{"compound": "Sc4Hf3O12", "space_group": "P-1", "system": "Cu at an interstitial site (Cu_i)", "method": "the study of a defect (r2SCAN, against HSE06's band edges)", "formation energy of the defect with the Fermi level at mid-gap, under growth conditions that favour it [eV]": 2.73, "midgap interstitial formation energy E_form relative to the elemental phase [eV]": 2.73}
{"compound": "MgHgSeS", "space_group": "R3m", "system": "substitutional N impurity at the Se site (NSe)", "method": "the study of a defect (r2SCAN+rVV10, against HSE06's band edges)", "formation energy of the defect with the Fermi level at mid-gap, under growth conditions that favour it [eV]": 3.30}
{"compound": "AgCd2AlTe4", "space_group": "I-42m", "system": "Mn at an interstitial site (Mn_i)", "method": "the study of a defect (r2SCAN+rVV10, against HSE06's band edges)", "formation energy of the defect with the Fermi level at mid-gap, under growth conditions that favour it [eV]": 1.77, "midgap interstitial formation energy E_form relative to the elemental phase [eV]": 0.97}
{"compound": "ordered ZnSe0.875S0.125", "space_group": "F-43m", "system": "substitutional N impurity at the Se site (NSe)", "method": "the study of a defect (r2SCAN, against HSE06's band edges)", "formation energy of the defect with the Fermi level at mid-gap, under growth conditions that favour it [eV]": 1.59, "mid-gap defect formation energy minimised over sites and allowed chemical potentials [eV]": 1.59}
{"compound": "AgHg2AlS4", "space_group": "I-42m", "system": "substitutional Li impurity at the Al site (LiAl)", "method": "the study of a defect (r2SCAN, against HSE06's band edges)", "formation energy of the defect with the Fermi level at mid-gap, under growth conditions that favour it [eV]": 1.55}
{"compound": "orthorhombic LaGaO3", "space_group": "Pnma", "system": "Mg at an interstitial site (Mg_i)", "method": "the study of a defect (r2SCAN, against HSE06's band edges, with one trapped carrier's self-interaction removed)", "formation energy of the defect with the Fermi level at mid-gap, under growth conditions that favour it [eV]": 4.45, "midgap interstitial formation energy E_form relative to the elemental phase [eV]": 2.18}
{"compound": "Ta2W2O11", "space_group": "R-3m", "system": "Mn on Ta's site", "method": "the study of a defect (r2SCAN+rVV10, against HSE06's band edges)", "formation energy of the defect with the Fermi level at mid-gap, under growth conditions that favour it [eV]": 1.52, "mid-gap defect formation energy minimised over sites and allowed chemical potentials [eV]": 1.52}
{"compound": "yttrium gallium garnet (Y3Ga5O12)", "system": "Li at an interstitial site (Li_i)", "method": "the study of a defect (r2SCAN, against HSE06's band edges, with one trapped carrier's self-interaction removed)", "formation energy of the defect with the Fermi level at mid-gap, under growth conditions that favour it [eV]": 0.87, "midgap interstitial formation energy E_form relative to the elemental phase [eV]": -0.70}